compound	theory	remark	jump rate per path in the next-easiest direction after the easiest at 25 °C [s⁻¹]	jump rate per path in the next-easiest direction after the easiest at 100 °C [s⁻¹]	jump rate per path in the next-easiest direction after the easiest at 250 °C [s⁻¹]	jump rate per path in the next-easiest direction after the easiest at 400 °C [s⁻¹]
isolated Pt adatom on the bare GaN(10-10) surface	transition-state theory on PBEsol with r2SCAN+rVV10's prefactor	the same calculation in r2SCAN+rVV10 missed its lab check on barriers	1e-12	8e-08	0.031	38
isolated Ti adatom on the bare AlN(10-10) surface	transition-state theory on HSE06//r2SCAN+rVV10 with r2SCAN+rVV10's prefactor	the same calculation in r2SCAN+rVV10 missed its lab check on barriers; the adatom is metastable, as it's lower once it enters or rearranges the surface; assumes that the spin changes freely along the path	3.1e-22	3.1e-15	2.9e-07	0.0077
isolated Cu adatom on the bare InP(110) surface	transition-state theory on PBEsol with r2SCAN+rVV10's prefactor	the same calculation in r2SCAN+rVV10 missed its lab check on barriers	0.00013	0.23	1200	130000